Calculated properties

| crystal | space group | theory | result |
|---|---|---|---|
| Tm4Ir7Ge6 | Im-3m | r²SCAN | number of electrons in occupied 4p states per Ge atom 2.9; occupied Ge 4p band center relative to the Fermi level -3.88 eV |
| WNi4P16 | C2/c, No. 15 | r²SCAN | number of electrons in occupied 5d states per W atom 5.3; occupied W 5d band center relative to the Fermi level -3.77 eV; number of electrons in occupied 3d states per Ni atom 8.7; occupied Ni 3d band center relative to the Fermi level -3.44 eV; number of electrons in occupied 3p states per P atom 3.4; occupied P 3p band center relative to the Fermi level -5.22 eV |